Computed values

Ca₂Rh₁₂Si₇ (space group No. 174) by r2SCAN meta-GGA → Fermi velocity (RMS average) 2.13 10⁵ m/s, plasma frequency for light polarized along a 1.77 eV, plasma frequency ωp along b 1.77 eV, ωp (E ∥ c) 2.30 eV
Al₂LaPt₃ (space group No. 191) by r2SCAN meta-GGA → shear modulus G 81 GPa, modulus of elasticity 208 GPa